Simulation summary

NaAgMgF4 in Imma was studied in DFT (r2SCAN), where its electron DOS mass mde equals 0.64 m_0, its conduction-band effective DOS at 300 K equals 1.3e+19 per cm³, its energy difference between the first and second conduction bands equals 3.76 eV, its mh* equals 13 m_0, its DOS effective mass m*_DOS (holes) equals 12 m_0 and its effective density of states in the valence band at 300 K equals 1e+21 per cm³.
Within DFT (r2SCAN), Cu5Ga2Ni in #123 is found to have an average Bader charge of Ni of -0.21 e, an average Bader charge of Cu of -0.07 e and an average Bader charge of Ga of 0.29 e.
Within DFT (r2SCAN), Fe2RhCu in P4/mmm is found to have an interband imaginary permittivity ε″ at 3 eV of 16 and an interband imaginary permittivity ε″ at 5 eV of 6.8.
LaY2Mg3Pt3 in Amm2 was studied in DFT (r2SCAN), where its closest Mg–Pt contact distance equals 2.68 angstrom, its closest Y–Pt contact distance equals 3.01 angstrom and its closest La–Pt contact distance equals 3.05 angstrom.